| crystal | case | theory | remark | pre-recoil average Bader net charge of the aluminum atoms bonded to it [e] | pre-recoil average Bader net charge of the fluorine atoms bonded to it [e] | pre-recoil average Bader net charge of the oxygen atoms bonded to it [e] |
|---|---|---|---|---|---|---|
| rearranged form of amorphous Al2O3 with F, then modified (O replaced by 2 F: 5.4 per nm²) | recoil ejection of AlF from the surface, outward normal kick, whole AlF moiety with shared ligands, anchored by 1 Al-O, 3 Al-F and 1 F-Al bonds, Al 2.14 Å below the highest atom, 1.11 nm² cell, 0 K | r²SCAN | a learned potential made the glass | 2.52 | -0.87 | -1.62 |